First-principles data

| crystal | symmetry | system | theory | result |
|---|---|---|---|---|
| TiWAl4 | Amm2 | +2% uniaxial strain along [001] | PBEsol | longest Ti bond length in the first coordination shell 2.959 angstrom; mean transverse strain ε_trans -0.710 % |
| TiSi | Cmmm | - | PBEsol | longest Ti bond length in the first coordination shell 2.791 angstrom |
| monoclinic HfO8Ti3 | C2/m | uniaxial strain ∥ [001]: -0.75% | PBE | longest Ti bond length in the first coordination shell 2.040 angstrom; mean transverse strain ε_trans 0.271 % |
| monoclinic Ge4Si4Ti3Zr | C2 | uniaxial strain ∥ [001]: +0.5% | r2SCAN | longest Ti bond length in the first coordination shell 3.338 angstrom; mean transverse strain ε_trans -0.107 % |
| orthorhombic Hf2N4NbTi | Pmn21 | -2% (001) biaxial strain | PBE | longest Ti bond length in the first coordination shell 2.251 angstrom; ε⊥ (normal to the (001) plane) 1.171 % |
| orthorhombic HfO8TiW2 | Cmm2 | +1.5% (001) biaxial strain | PBE | longest Ti bond length in the first coordination shell 2.161 angstrom; ε⊥ (normal to the (001) plane) -1.494 % |
| monoclinic N2NbTi | C2/m | uniaxial strain ∥ [100]: -0.8% | LDA | longest Ti bond length in the first coordination shell 2.132 angstrom; mean transverse strain ε_trans 0.241 % |
| monoclinic HfO8TiZr2 | Pm | +3% (001) biaxial strain | PBEsol | longest Ti bond length in the first coordination shell 2.062 angstrom; ε⊥ (normal to the (001) plane) -4.731 % |
| monoclinic Hf3O8Ti | P2/m | +1% (100) biaxial strain | PBE | longest Ti bond length in the first coordination shell 2.041 angstrom; ε⊥ (normal to the (100) plane) -1.200 % |
| BaCa2Ti3O9 | Cmmm | +1.5% biaxial strain in the (100) plane | PBEsol | longest Ti bond length in the first coordination shell 1.977 angstrom; ε⊥ (normal to the (100) plane) -0.999 % |
| ZrTiO4 | Cmmm | +1.6% biaxial strain in the (100) plane | PBE | longest Ti bond length in the first coordination shell 2.041 angstrom; ε⊥ (normal to the (100) plane) -0.742 % |
| Hf2ZrTiO8 | Pm | +4.5% biaxial strain in the (010) plane | PBEsol | longest Ti bond length in the first coordination shell 2.320 angstrom; ε⊥ (normal to the (010) plane) -2.793 % |